Simulation summary

Compound, Space group, Method, Mass per unit volume [g/cm^3], Energy relative to the most stable decomposition products [meV per atom], Cohesive energy of the solid [eV per atom], DOS at the Fermi level [per eV per atom]
hexagonal BaNbS3, P63/mmc, DFT (r2SCAN), 4.57, 18, 5.21, 0.27